DFT results

compound; system; method; remark; result
α-cristobalite SiO2(101) surface with 4.9 single silanol groups per nm²; "Mg atom (in C7H9MgO3; bonded to C, and to 3 O of the surface) of the adsorbed product of the step O-Mg(EtCp)* + O3 → O-Mg(EtCpO3)* (earlier: Mg(EtCp)2 binds at O-H and loses EtCp as EtCpH), surface coverage 0.61 nm⁻²"; r2SCAN ΔSCF on r2SCAN+rVV10 geometries; "not checked against measurements; the product may have lower forms"; "core-level Mg 2p3/2 binding-energy shift (relative to Mg bonded to 10 C in gaseous Mg(EtCp)2) -0.26 eV; initial-state part of the Mg 2p3/2 shift (relative to Mg bonded to 10 C in gaseous Mg(EtCp)2) 0.09 eV; final-state (screening) part of the Mg 2p3/2 shift (relative to Mg bonded to 10 C in gaseous Mg(EtCp)2) -0.35 eV"
clean (110)-oriented NiAl surface; Mg atom (bonded to 5 C, and to 2 Ni and Al of the surface) of adsorbed MgCp2 (with a ligand detached from its metal), surface coverage 1.08 nm⁻²; PBEsol ΔSCF on r2SCAN+rVV10 geometries; "not checked against measurements; partly dissociated, with a bond stretched by over 18%"; core-level Mg 2p3/2 binding-energy shift (relative to Mg bonded to 10 C in gaseous MgCp2, after adding the adsorbate-free surface's work function) -1.43 eV